| Formula | Case | Theory | Remark | Quadrupole coupling C_Q of ⁷¹Ga [MHz] |
|---|---|---|---|---|
| InGaZnO4 in the amorphous phase | Ga atom (bonded to 5 O; to 4 O without the defect; 3.13 Å from the defect) at interstitial H (charge +1; as a hydroxyl; nearest metals Ga at 2.4 Å, Ga at 2.5 Å, Zn at 2.7 Å, Ga at 3.0 Å and Ga at 3.1 Å) | LAK on r2SCAN geometries | such values missed their lab check; a learned potential made the glass | 8.7 |